First-principles data

| crystal | case | method | remark | quadrupole coupling C_Q of ⁷¹Ga [MHz] |
|---|---|---|---|---|
| low-density amorphous InGaZnO₄ (5.53 g/cm³) | Ga atom (bonded to 4 O at 1.81 to 1.86 Å) (the 2nd highest in coupling of 3 such), pristine structure from quench run 1 | LAK on r2SCAN geometries | such values missed their lab check; a learned potential made the glass | 12.6 |